TaW4Ge3Si7 [Cm] by PET-OMat-S (machine-learned potential) => formation energy -0.21 eV per atom
GdIrRh2Ge2 (gadolinium iridium rhodium germanide) [Imma, orthorhombic] by PBE+U => formation energy -0.75 eV per atom
CuMn2SbSe4 [Cm] by DFT (LDA) (remark: doubtful: it includes the strain energy of another functional's geometry) => formation energy -0.05 eV per atom
MoSiC2 [P-4m2, tetragonal] by DFT-r2SCAN => formation energy 0.36 eV per atom